DFT results

1. HfZrSn2O8 in P-4m2: GGA-PBEsol E_form -2.62 eV atom⁻¹
2. rutile germanium dioxide in No. 136, ε_[100] = -1.6%, uniaxial: GLLB-SC m_h* (harmonic average over directions) 1.595 m0
3. MgScGaO4 in R3m: LDA volume per atom 11.0 Å3/atom
4. Mo6SnS8 in R-3, -1.6% uniaxial strain along [0001]: GGA-PBEsol average Poisson strain 0.607 %